SrAl2O(BO3)2 (R-3c)
functional: HSE06
heat of formation: -2.96 eV per atom

Mn3FeGaS6 (P63)
functional: r2SCAN
heat of formation: -0.88 eV per atom

SnTaS₃ (Pma2)
functional: r2SCAN
heat of formation: -0.87 eV per atom

Na₄MnAsCl₃ (P4/nmm)
functional: PBE
heat of formation: -1.36 eV per atom

LiTa₂W₂B₅ (P1̄)
functional: PBE
heat of formation: -0.47 eV per atom

Y₃Ni₂Ge₃Si (Fdd2)
functional: r2SCAN
heat of formation: -0.82 eV per atom

Ra₃BiO₃Br₃ (Pnma)
functional: r2SCAN+rVV10
heat of formation: -2.41 eV per atom

tetragonal potassium hexabromotellurate
functional: r2SCAN+rVV10
heat of formation: -1.15 eV per atom

LiTi₂Mn₂Al (C2/m)
functional: r2SCAN
heat of formation: -0.05 eV per atom

NaBeP (P4/nmm)
functional: LAK
heat of formation: -0.54 eV per atom

Hf₅Zr₄C (P3̄m1)
functional: r2SCAN
heat of formation: -0.17 eV per atom

Mn2V2O7 (Fdd2)
functional: r2SCAN
heat of formation: -2.40 eV per atom

SrIr₂As₂ (I4/mmm)
functional: PBE
heat of formation: -0.59 eV per atom

orthorhombic beryllium silicon nitride
functional: PBE
heat of formation: -1.19 eV per atom

Fe3NbN4 (Pm-3m)
functional: r2SCAN
heat of formation: -0.34 eV per atom

potassium permanganate (I4₁/a)
functional: r2SCAN
heat of formation: -1.56 eV per atom
experiment: KMnO4 (Pnma): formation enthalpy = -837.2 kJ/mol, or -1.446 eV/atom (298.15 K)